Calculated properties

DFT (LDA) predicts that Au$_{5}$Hf [C2/m] (remark: doubtful: it includes the strain energy of another functional's geometry) has an enthalpy of formation of -0.31 eV/atom. TASK gives Zr$_{4}$Hf$_{3}$CN$_{6}$ [P1] a density of states N(E) averaged over approximately E$_{F}$ ± 0.4 eV of 0.271 states/eV per atom. DFT-HSE06 gives a (100) film of VRh8 (about 8 Å thick ({110} on the underlying cubic axes), with Ir for the outermost Rh) an E$_{vac}$ − E$_{F}$ of 4.74 eV. DFT-PBEsol predicts that BiNi [Cmcm] has a density of states N(E) averaged over approximately E$_{F}$ ± 0.2 eV of 0.602 states/eV per atom and an average electron speed at the Fermi level of 5.494 10⁵ m/s. rVV10 predicts that a nanosheet of V$_{2}$Hf$_{3}$S$_{10}$ [C2/m] (thickness 1 layer) has a density of states N(E) averaged over approximately E$_{F}$ ± 0.2 eV of 0.373 states/eV per atom, a spin polarization P close to the Fermi level of 90.89 % and a max. atomic spin moment m$_{s}$ of 0.968 Bohr magnetons. DFT-r2SCAN predicts that a (110)-oriented surface of ZnSiSb$_{2}$ [I-42d] (thickness t = 10.7 Å) has a surface energy of 0.64 J/m². r2SCAN+rVV10 predicts that a (110)-oriented surface of MoTiN [I4$_{1}$md] (thickness t = 5.9 Å) has a density of states N(E) averaged over approximately E$_{F}$ ± 0.2 eV of 0.878 states/eV per atom. MGGAC gives Te substituting for As in BaPdAsO5 [C2/c] (1 in 4) (remark: doubtful) a net magnetic moment of the simulation cell (spin only) of 0.332 Bohr magnetons and a max. atomic spin moment m$_{s}$ of 0.120 Bohr magnetons. DFT-HSE06 predicts that a neutral silver vacancy (site 6 of 7) in SnGaAg$_{14}$ [Amm2] (32 atoms per supercell, pure elements as reference) (remark: doubtful: it includes the strain energy of another functional's geometry) has an E$_{form}$ of 0.38 eV. PBEsol+U+D4 predicts that NpSeO$_{5}$ [P2$_{1}$/m] has a total magnetic moment per atom of 0.14 μB per atom. PET-OMat-S (machine-learned potential) predicts that substitutional tantalum on the zirconium site in Pt$_{2}$ZrSe$_{6}$ [P-3m1] (1/4 substitution) (remark: doubtful: it includes the strain energy of another functional's geometry) has a substitution energy of 1.85 eV. r2SCAN+D3(BJ)+SOC predicts that a (101)-oriented surface of Ag$_{5}$Au [P4/mmm] (thickness t = 11.2 Å) (remark: doubtful) has a density of states N(E) averaged over approximately E$_{F}$ ± 0.2 eV of 0.251 states/eV per atom.